DFT results

LAK on r²SCAN geometries run on underdense amorphous InGaZnO4 of density 5.53 g/cm³, O atom (bonded to 1 Ga and 2 Zn; 3.41 Å from the defect) at interstitial H (charge +1; as a hydroxyl; nearest metals Zn at 2.5 Å, Ga at 2.7 Å, In at 2.8 Å, Zn at 2.9 Å and Zn at 3.0 Å) (remark: such values missed their lab check; a learned potential made the glass; the sign means little, as η is near 1) finished: ¹⁷O quadrupolar coupling constant C_Q = 4.71 MHz
r²SCAN+rVV10 run on glassy Zr2Al2O7, reaction Zr-O + HF → Zr-F + H-O of one molecule with one Zr-O bond, at one 2.28 Å bond picked as typical, with the attacked Zr bonded to 8 O, and the leaving O to 2 Al and 2 Zr at angles of 99°, 102° and 135° to the bond (remark: a learned potential made the glass; other bonds change too; the molecule falls apart with no barrier; the attacked bond doesn't fully break) finished: zero-point energy correction to the reaction energy (relative to the free gas and the empty glass) = 0.13 eV
r2SCAN run on indium zinc oxide (amorphous, 5 In per 1 Zn), In atom (bonded to 5 O; to 6 O without the defect; 2.85 Å from the defect) at an O vacancy holding one H (charge +1; as H on metal; the missing O was bonded to 4 In and 1 Zn; nearest metals Zn at 1.9 Å, In at 2.4 Å, In at 2.6 Å, In at 2.8 Å and In at 2.8 Å) (remark: not checked against measurements; a learned potential made the glass; without the cell's charged background, about 0.2 eV higher per unit of positive charge; with the core hole its sign may differ) finished: In 1s BE shift (initial state only) vs. mean In BE of the defect-free film = 0.65 eV, In 1s BE shift (initial state only, same atom, defective minus pristine) = 0.55 eV
LAK + Boltzmann transport with a constant mean free path run on SrZn5 (space group P6/mmm, No. 191), r2SCAN structure (remark: not checked against measurements) finished: transverse orbital magnetoresistance Δρ/ρ at Bλ = 100 T nm (averaged over three axes) = 2.6 %, transverse orbital magnetoresistance Δρ/ρ at Bλ = 1000 T nm (averaged over three axes) = 58 %, longitudinal Lorentz-force magnetoresistance Δρ/ρ_0 (three-axis mean, B × mean free path = 100 T nm) = 1.0 %, longitudinal Lorentz-force magnetoresistance Δρ/ρ_0 (three-axis mean, B × mean free path = 1000 T nm) = 17 %
PBEsol run on w-aluminum nitride, K dopant on an Al site, charge -2 finished: smallest eigenvalue of the on-site force-constant matrix of K = 10.8 eV/Å², intermediate principal on-site spring constant k_mid of potassium = 10.8 eV/Å², on-site force constant of K along the stiffest direction = 11.0 eV/Å²
a collision-limit estimate on r²SCAN-D4//PBE0-D3(BJ) run on gas-phase reaction GeMe2Cl2 → GeMe2Cl + Cl (remark: not checked against measurements) finished: log10 k_∞ (s⁻¹), upper bound, 200 °C = -27.9, log10 k_∞ (s⁻¹), upper bound, 300 °C = -20.0, log10 k_∞ (s⁻¹), upper bound, 400 °C = -14.5
ωB97M-V/SMD//B3LYP-D4 run on the aqueous cleavage of the Si-N bond of SiF3-N(SiH3)2 (a cluster model of silicon nitride) by H3PO4 with H3O⁺, 3 further explicit waters, etchant at 1 mol/L, its parts already together, associative path (remark: this method missed its lab check) finished: electronic energy of the reactant complex relative to the isolated reactants = -33.5 kJ mol⁻¹, electronic energy of the first transition state (Si-O bond formation) relative to the separated reactants = -33.6 kJ mol⁻¹, electronic energy ΔE of the first intermediate (an adduct) with the separated reactants as zero = -49.5 kJ mol⁻¹, electronic energy of TS2 (H transfer) relative to the separated reactants = -20.9 kJ mol⁻¹, relative electronic energy of the second intermediate (adduct, separated reactants set to zero) = -52.0 kJ mol⁻¹, ΔE(TS3, Si–N cleavage) relative to isolated reactants = -28.7 kJ mol⁻¹
r2SCAN run on Ti-alloyed polar Pca2₁ ZrO2 with Ti on 18.8% of cation sites, stress-free, one quasi-random Zr26Ti6O64 cell, uniform polarization reversal through the tetragonal structure (remark: not checked against measurements) finished: barrier height for polarization switching = 25.2 meV per formula unit, energy difference between the reversed and initial states at fixed dopant positions = 0.4 meV per formula unit, spontaneous polarization P_s (half the switched charge along c) = 41.8 μC/cm²
harmonic transition-state theory on r²SCAN+rVV10//rev-vdW-DF2 run on step in which adsorbed CHCHCHCHC and adsorbed O react to give adsorbed CCHCHCHC and adsorbed OH on Ir(211) (remark: the same calculation in rev-vdW-DF2 missed its lab check on barriers; the barrier may be far too high, as the path may not begin at the reactant's lowest pose) finished: log10 of the forward rate constant in s⁻¹ at 200 °C, per site at unit coverages = -0.5, log10 of the forward rate constant in s⁻¹ at 300 °C, per site at unit coverages = 1.9, log10 of the forward rate constant in s⁻¹ at 400 °C, per site at unit coverages = 3.6, log10 of the reverse rate coefficient in s⁻¹ per surface site at 300 °C, for unit coverages of the reacting species = 1.3
rev-vdW-DF2//r²SCAN+rVV10 run on rearranged, fluorinated (-111) surface of monoclinic ZrO2 with fluorine on it, after exchange of 2.3 oxygen atoms per square nanometer for 2 F each, reaction O(surface) + 2 HF(g) → 2 F(surface) + H2O(g), 1.33 nm² cell (remark: not checked against measurements; a rebuilt layer, which a real surface needn't reach) finished: integral reaction energy at this coverage, averaged from zero coverage = -1.23 eV, average reaction energy from 1.5 per nm² to this coverage = -1.34 eV
r²SCAN with HSE06 band edges run on bixbyite indium oxide (space group Ia-3, No. 206), Ni interstitial (remark: a lower state may be missing; a charge may not be stable; an unsure finite-size correction; the carriers may be the host's own) finished: zero-phonon energy for electron capture at a centre of charge +3 = 2.39 eV, reorganization energy for electron capture by the q = +3 defect = 0.97 eV, emission FWHM at 300 K for electron capture in charge state +3 = 0.61 eV
B2GP-PLYP-D3(BJ)//ωB97X-D3(BJ) run on gas-phase dissociative electron attachment e⁻ + ZnCl(dmp) → Zn(dmp)⁻ (rearranged) + Cl, dmp: 3-dimethylaminopropyl (remark: not checked against measurements) finished: thermochemical threshold at 0 K = 4.42 eV
HSE06 ΔSCF on r²SCAN geometries run on a-In–Ga–Zn–O with cation ratio In:Ga:Zn = 1:3:2, Ga atom (neighbours O at 1.84, 1.86 and 1.91 Å; H at 1.60 Å; nearest metal Ga at 2.84 Å; 1.6 Å from the defect) at an O vacancy holding one H (charge +1; as H on metal; the missing O was bonded to 1 In and 3 Ga; nearest metals Ga at 1.6 Å, Ga at 2.3 Å, In at 2.4 Å, Ga at 2.5 Å and Ga at 3.1 Å) (remark: not checked against measurements; a learned potential made the glass; without the cell's charged background, about 0.2 eV higher per unit of positive charge) finished: ΔBE(Ga 2p) relative to the Ga mean in the defect-free film = 0.13 eV
rev-vdW-DF2 run on NH3* + Br* → NH2* + HBr* on Si-terminated C54-TiSi2(111) finished: d(N–H) at the transition state for the bond being cleaved = 1.78 Å, H-Br bond length in the transition state (forming bond) = 1.51 Å, ν_imag of the transition state (magnitude, slab frozen) = 195 cm-1, total net Bader charge of the adsorbed species in the TS geometry = -0.73 e, ZPE correction to the forward barrier = -0.16 eV
RPBE//rev-vdW-DF2 run on Pt(CH2CHCH2)* → Pt* + CH2CHCH2* on the Si-terminated PtSi(011) surface (b < a < c) finished: activation energy from the adsorbed reactant = 0.54 eV
ωB97M-V/C-PCM//B3LYP-D4 run on the aqueous cleavage of the Si-O bond of Si(OH)2F-OSiH3 (a cluster model of SiO2) by H2SO4, 3 further explicit waters, etchant at 1 mol/L, its parts already together, associative path (remark: this method missed its lab check) finished: Gibbs energy ΔG of the post-reactive complex relative to the reactants at infinite separation (25 °C) = 40.6 kJ mol⁻¹
scalar-relativistic PBE0 run on free pair of neutral fluorine and rhenium atoms, lowest electronic state found, spin-unrestricted (remark: unlike r2SCAN's) finished: N↑ − N↓ at 1.4 Å separation = 4
r2SCAN run on amorphous ZrO2 with one added Ru atom, charge 0, mean over cells (remark: a learned potential made the glass; an electronic state is unsure) finished: Bader charge of Ru at the migration saddle point = 0.39 e, total magnetic moment at the transition state of migration = 0.7 μB, Ru nearest-neighbor distance at the top of the migration barrier = 2.01 Å, E_strain(TS) of the amorphous host, migration = 3.45 eV
r²SCAN+rVV10 run on α-cristobalite SiO2 (101) with silanol number α_OH = 4.9 nm⁻² (single silanols), C atom (in a molecule with no bond to the surface; bonded to H, 2 C and Ru; one of 5 alike) of intact adsorbed (2,4-dimethylpentadienyl)(ethylcyclopentadienyl)ruthenium, coverage 0.61 per nm² finished: d_C-H = 1.08 Å, shortest C-C bond distance = 1.43 Å, largest bonded C–C distance = 1.44 Å, d_C-Ru = 2.19 Å, z − z(top heavy atom of the adsorbate-free surface) = 3.0 Å
ωB97M-V//ωB97X-D3(BJ) run on gas-phase dissociative electron attachment e⁻ + ZrCp2Cl2 → ZrCp2Cl⁻ + Cl (remark: not checked against measurements; a ground state's spin is unsure) finished: thermochemical threshold at 0 K = 3.88 eV
PBE0-D3(BJ)//ωB97X-D3(BJ) run on gas-phase ion-pair dissociation e⁻ + SiF3O → SiOF2⁺ + F⁻ + e⁻ (remark: not checked against measurements) finished: thermochemical threshold at 0 K = 12.46 eV
r²SCAN with spin–orbit coupling + Boltzmann transport with a constant mean free path run on Zr5Ir3 (space group P63/mcm), r2SCAN structure (remark: not checked against measurements) finished: transverse orbital magnetoresistance Δρ/ρ at Bλ = 100 T nm (averaged over three axes) = 3.9 %, transverse orbital magnetoresistance Δρ/ρ at Bλ = 1000 T nm (averaged over three axes) = 85 %, longitudinal Lorentz-force magnetoresistance Δρ/ρ_0 (three-axis mean, B × mean free path = 100 T nm) = 1.7 %, longitudinal Lorentz-force magnetoresistance Δρ/ρ_0 (three-axis mean, B × mean free path = 1000 T nm) = 26 %
DD-r²SCAN run on diamond cubic Si (space group Fd-3m), In on Si's site next to interstitial H, in its lowest form at each charge finished: minimum principal component of the elastic dipole tensor for q = 0 (positive = expansive) = 10.1 eV, P_2 (q = 0), elastic dipole tensor eigenvalue with P_1 ≤ P_2 ≤ P_3 (positive for expansion) = 11.8 eV, largest principal value of the elastic dipole tensor in charge state 0 (positive for lattice expansion) = 12.7 eV
r²SCAN ΔSCF run on a-In–Ga–Zn–O with cation ratio In:Ga:Zn = 2:1:1, In atom (with a share of the trapped electrons; neighbours O at 2.13, 2.22, 2.26 and 2.29 Å; nearest metal In at 2.87 Å; 1.71 Å from the defect) at an O vacancy (charge 0; the missing O was bonded to 3 In; nearest metals In at 1.7 Å, In at 1.9 Å, In at 2.3 Å, In at 3.1 Å and Ga at 3.3 Å) (remark: not checked against measurements; a learned potential made the glass) finished: ΔBE(In 3d) relative to the In mean in the defect-free film = -0.39 eV